According to r2SCAN meta-GGA, monoclinic Zr2FeSi2 [C2/m] has an E_form of -0.78 eV/atom.